HCO on Rh(111) with 7.9 preadsorbed O atoms per nm², surface cell area 1.01 nm² by rev-vdW-DF2 (remark: this method missed its lab check on clean surfaces; the layer rearranges into a higher form than its reference, and a lower one may exist; the search may have missed a lower arrangement of the layer) → formation energy relative to CH4(g), H2O(g) and H2(g) 2.16 eV